First-principles data

1. cubic Co₇Ga (Fm-3m), Si on the Ga site (Si_Ga), substitution level 1/4: r2SCAN+rVV10 DOS near EF (about ±0.4 eV) 0.749 states/eV per atom, DOS spin polarization near EF -61.61 %, largest local spin magnetic moment μ_spin 1.895 μB
2. trigonal Pt₂Ga₂Al (P-3m1): PBEsol DOS near EF (about ±0.4 eV) 0.202 states/eV per atom
3. luzonite Cu₃AsS₄, Ni on the As site (Ni_As), substitution level 1/5: r2SCAN+rVV10 DOS near EF (about ±0.4 eV) 0.308 states/eV per atom
4. orthorhombic CoNiGe (Pmc2₁), neutral Ni monovacancy (V_Ni) (next to 4 Co, 5 Ge and 4 Ni), 24-site supercell: r²SCAN DOS near EF (about ±0.4 eV) 0.774 states/eV per atom